When trigonal RuNb₂ in No. 164 is calculated with HISS, the calculated band gap Eg is 0.00 eV.
When SrAlO3 in Pm-3m (+1.5% shear strain between [110] and [001]) is calculated with HSE06 hybrid DFT, the calculated band gap Eg is 0.00 eV.
When orthorhombic AcBr₂I in No. 63 is calculated with MVS, the calculated band gap Eg is 3.63 eV.
We ran HSEsol+SOC on tetragonal BiVTi₂ in No. 123 and found that its calculated band gap Eg is 0.00 eV.
We ran r2SCAN meta-GGA on cubic TlLi₃ in No. 225 (pressurized to 1.5 GPa) and found that its calculated band gap Eg is 0.00 eV.
When monoclinic SrSe₂ in No. 15 is calculated with HSE06 hybrid DFT, the calculated band gap Eg is 1.51 eV.
When monoclinic HgTi₂Cl₄ in No. 12 (pressurized to 1 GPa) is calculated with r2SCAN+D3(BJ), the calculated band gap Eg is 0.28 eV.
We ran HSE06 hybrid DFT on monoclinic MgOF in No. 12 and found that its calculated band gap Eg is 5.95 eV.
We ran HSE06 hybrid DFT on orthorhombic ordered W₀.₅Mo₀.₅Al in No. 65 and found that its calculated band gap Eg is 0.00 eV.
When monoclinic SbScSeSTe in No. 8 is calculated with PBE0, the calculated band gap Eg is 1.73 eV.
When rhombohedral Zn₃CuCa₂ in No. 166 is calculated with r2SCAN+SOC, the calculated band gap Eg is 0.00 eV.
We ran GW (G0W0 from HSE06) on rhombohedral IrKS₂ in No. 160 (-1.5% axial strain in the [0001] direction) and found that its calculated band gap Eg is 2.50 eV.